Relaxed structures from a DFT study of Si2H6 adsorbed on Ru(0001) precovered with 2.5 acac per nm²

They can include metastable forms and reference structures, such as a clean host or a free molecule. Learned potentials proposed many of the starting structures, and made any amorphous part.

A slab (C20H34O8Ru100Si2), relaxed in rev-vdW-DF2 with the first 50 atoms held:
164
Lattice="13.5531 0 0 -6.7765 11.7373 0 0 0 25" pbc="T T F"
Ru 0 1.565 6
Ru 2.711 1.565 6
Ru 5.421 1.565 6
Ru 8.132 1.565 6
Ru 10.842 1.565 6
Ru -1.355 3.912 6
Ru 1.355 3.912 6
Ru 4.066 3.912 6
Ru 6.777 3.912 6
Ru 9.487 3.912 6
Ru -2.711 6.26 6
Ru 0 6.26 6
Ru 2.711 6.26 6
Ru 5.421 6.26 6
Ru 8.132 6.26 6
Ru -4.066 8.607 6
Ru -1.355 8.607 6
Ru 1.355 8.607 6
Ru 4.066 8.607 6
Ru 6.776 8.607 6
Ru -5.421 10.955 6
Ru -2.711 10.955 6
Ru 0 10.955 6
Ru 2.711 10.955 6
Ru 5.421 10.955 6
Ru 1.355 0.782 8.138
Ru 4.066 0.782 8.138
Ru 6.777 0.782 8.138
Ru 9.487 0.782 8.138
Ru 12.198 0.782 8.138
Ru 0 3.13 8.138
Ru 2.711 3.13 8.138
Ru 5.421 3.13 8.138
Ru 8.132 3.13 8.138
Ru 10.843 3.13 8.138
Ru -1.355 5.477 8.138
Ru 1.355 5.477 8.138
Ru 4.066 5.477 8.138
Ru 6.777 5.477 8.138
Ru 9.487 5.477 8.138
Ru -2.711 7.825 8.138
Ru 0 7.825 8.138
Ru 2.711 7.825 8.138
Ru 5.421 7.825 8.138
Ru 8.132 7.825 8.138
Ru -4.066 10.172 8.138
Ru -1.355 10.172 8.138
Ru 1.355 10.172 8.138
Ru 4.066 10.172 8.138
Ru 6.777 10.172 8.138
Ru 9.492 3.927 10.25
Ru -2.721 6.252 10.238
Ru -0.006 1.566 10.277
Ru 2.714 1.562 10.273
Ru 5.426 1.565 10.276
Ru 8.133 1.553 10.276
Ru 10.847 1.558 10.301
Ru -1.362 3.908 10.279
Ru 1.352 3.914 10.266
Ru 4.061 3.908 10.274
Ru 6.769 3.923 10.277
Ru 0.005 6.266 10.254
Ru 2.716 6.252 10.273
Ru 5.406 6.256 10.264
Ru 8.138 6.256 10.263
Ru -4.084 8.605 10.29
Ru -1.345 8.601 10.266
Ru 1.359 8.615 10.271
Ru 4.061 8.611 10.282
Ru 6.771 8.615 10.265
Ru -2.715 10.949 10.284
Ru -5.422 10.959 10.289
Ru -0.004 10.956 10.292
Ru 2.712 10.959 10.283
Ru 5.424 10.965 10.298
Ru 1.363 0.807 12.338
Ru 9.482 0.775 12.339
Ru 0.018 3.146 12.332
Ru 2.692 3.151 12.294
Ru 5.396 3.153 12.329
Ru 1.375 5.442 12.302
Ru 6.766 5.495 12.312
Ru 0.006 7.831 12.301
Ru 2.692 7.798 12.324
Ru 5.439 7.801 12.299
Ru 8.091 7.806 12.326
Ru -1.358 10.144 12.346
Ru 4.045 10.15 12.343
Ru 6.767 10.164 12.345
Ru 4.051 0.808 12.382
Ru 6.766 0.794 12.352
Ru 12.215 0.793 12.44
Ru 8.07 3.095 12.354
Ru 10.88 3.095 12.389
Ru -1.243 5.446 12.393
Ru 4.064 5.469 12.355
Ru 9.45 5.501 12.449
Ru -2.705 7.867 12.353
Ru -4.095 10.156 12.372
Ru 1.337 10.165 12.394
H 7.958 2.851 14.026
H -0.922 5.457 14.039
O 6.623 7.079 14.033
H -2.506 8.02 14.038
H 10.881 2.986 14.095
Si 9.373 3.909 14.125
Si -2.638 6.284 14.096
H -4.465 9.559 14.166
O 1.22 0.902 14.401
O 6.484 0.897 14.413
H 9.793 1 14.369
H 5.694 3.595 14.369
O 4.018 5.59 14.4
O 2.123 7.577 14.361
O 3.729 10.014 14.397
O 6.566 10.08 14.448
O -1.568 10.244 14.419
C 0.013 1.399 14.545
C 5.29 1.419 14.541
C 2.529 10.576 14.473
C -2.676 10.934 14.499
C 12.403 0.533 14.639
C 4.098 0.636 14.577
C 1.307 9.821 14.595
H 0.572 3.511 14.668
C 1.275 8.404 14.846
C -3.907 10.206 14.947
C 9.256 0.248 15.01
H 3.192 1.109 14.955
C 5.215 2.833 15.049
H 0.458 10.382 14.993
C 5.907 10.913 15.117
H 8.238 0.597 15.19
H 11.599 1.026 15.184
C -0.027 2.756 15.217
H 4.187 3.15 15.254
C 6.556 6.99 15.346
H -1.041 3.137 15.374
H -4.662 10.876 15.367
H 9.347 3.874 15.63
C 4.263 5.924 15.591
H -2.582 6.26 15.6
H 8.664 6.983 15.621
H -3.593 9.42 15.651
H 0.16 6.808 15.767
H -0.665 8.418 15.763
C 0.295 7.892 15.866
H 7.877 8.546 15.919
H 9.828 0.274 15.954
H 5.837 2.904 15.961
H 2.305 5.221 16.113
C 5.464 6.523 16.059
C 7.777 7.461 16.068
H 0.474 2.623 16.196
C 5.616 10.555 16.549
C 3.211 5.571 16.621
H 5.379 9.486 16.625
H 0.685 8.113 16.877
H 4.794 11.152 16.963
H 5.551 6.598 17.145
H 7.741 7.238 17.141
H 6.52 10.764 17.15
H 2.967 6.444 17.245
H 3.582 4.779 17.293
